DFT results

With r2SCAN+rVV10 and r2SCAN, we obtain for chalcopyrite MgGeSb$_2$ a stiffness matrix element C$_{11}$ of 67.8 GPa, a stiffness matrix element C$_{12}$ of 36.4 GPa, a stiffness matrix element C$_{13}$ of 38.2 GPa, a stiffness matrix element C$_{33}$ of 58.1 GPa, a stiffness matrix element C$_{44}$ of 28.8 GPa and a stiffness matrix element C$_{66}$ of 24.7 GPa.
With r2SCAN+rVV10, we obtain for Sr$_2$ZnAs$_2$ (Cmc2$_1$) a specific heat c$_v$ at 298 K of 0.308 J/(g K).
With r2SCAN + SOC, we obtain for conduction electrons in Ba$_2$MgAsP (Cmc2$_1$) a maximum PF/τ at 300 K with a Seebeck coefficient of at least 100 μV/K in magnitude of 3.5 ×10¹⁰ W/(m K² s) and a maximum PF/τ at 600 K with a Seebeck coefficient of at least 100 μV/K in magnitude of 12 ×10¹⁰ W/(m K² s).
With r2SCAN+rVV10, we obtain for Ag2HgGeTe3S (Cm) a square root of the per-axis mean-square displacement (MSD) of Ag at 298 K of 0.206 Å, a square root of the per-axis mean-square displacement (MSD) of Hg at 298 K of 0.202 Å, a square root of the per-axis mean-square displacement (MSD) of Ge at 298 K of 0.127 Å, a square root of the per-axis mean-square displacement (MSD) of Te at 298 K of 0.150 Å and a square root of the per-axis mean-square displacement (MSD) of S at 298 K of 0.142 Å.
With r2SCAN + SOC, we obtain for conduction electrons in ordered MgSn$_{0.5}$Ge$_{0.5}$N$_2$ (Pmn2$_1$) a thermopower at 300 K for a doping level of 1e+18 cm⁻³ of -290 uV/K, a thermopower at 300 K for a doping level of 1e+19 cm⁻³ of -118 uV/K and a thermopower at 300 K for a doping level of 1e+20 cm⁻³ of -31 uV/K.
Calculations on Bi$_4$Ru$_2$O$_{11}$ (P$\bar{1}$) with r2SCAN yield a frequency of the highest phonon mode of 775 cm⁻¹, a phonon band centre of 301 cm⁻¹, a Debye temperature from the mean phonon frequency of 577 K, a max. phononic bandgap width of 25 cm⁻¹, a zero-point energy correction of 55.9 meV atom⁻¹ and a specific heat c$_v$ at 298 K of 0.285 J/(g K).
Calculations on La$_3$Cu$_3$Sb$_4$ (I$\bar{4}$3d) (300 K) with r2SCAN yield a frequency at which the normalised accumulated lattice thermal conductivity for 100 nm crystallites reaches 50% of 59 cm⁻¹ and a frequency at which the normalised accumulated lattice thermal conductivity for 100 nm crystallites reaches 90% of 124 cm⁻¹.
Calculations on MgZn$_2$S$_3$ (Imm2) with r2SCAN yield a frequency of the highest phonon mode of 404 cm⁻¹, a frequency of the uppermost LO branch as q → 0 of 404 cm⁻¹, a phonon band centre of 225 cm⁻¹, a Debye temperature from the mean phonon frequency of 432 K, a max. phononic bandgap width of 17 cm⁻¹ and a zero-point energy correction of 41.9 meV atom⁻¹.